Computed values

Mn5Si3-type Y5Si3 was studied in DFT (r2SCAN), where its average DOS within approximately ±0.4 eV of the Fermi level equals 0.554 states/eV per atom.

Within DFT (r2SCAN), Al3 As3 In3 P2 Sb1 in P31m is found to have a bulk elastic modulus of 66 GPa.

Within DFT (r2SCAN), a neutral missing O atom (4-fold site) in hafnium zirconium titanium oxide Hf2ZrTiO8 in I-42m (supercell size: 24 atoms, reference: pure elements) is found to have a defect formation enthalpy ΔHf of 6.01 eV.

the (10-10) 2H-silicon carbide surface in P6_3mc (H-passivated thin film, t = 13.4 Å) was studied in DFT (r2SCAN) (remark: doubtful: it includes the strain energy of another functional's geometry), where its surface formation energy with respect to the bulk and H2 molecules equals 0.000 J m-2.

A (001) slab of HfO2 (hafnium oxide) in Pbca (film 15.1 angstroms in thickness) was studied in SevenNet-l3i5+D3(BJ) (machine-learned potential), where its surface energy σ equals 1.95 J m-2.

Within DFT-PBEsol, the (001) rock salt zirconium nitride surface (film 11.5 angstroms in thickness) is found to have an average DOS within approximately ±0.2 eV of the Fermi level of 0.337 states/eV per atom.

Within HSE06@PBE, neutral Sn on the Ge site in Ge1 O4 Sn1 in Pmn2_1 (24-atom simulation cell) is found to have a computed largest Eg near the Fermi energy of 3.177 eV and a computed highest occupied to lowest unoccupied eigenvalue gap of 3.177 eV.

A sheet of Cu2WS2Se2 in Fmm2 (2 layers) was studied in PBE+D3(BJ) (remark: doubtful), where its electron affinity (EA) equals 4.38 eV.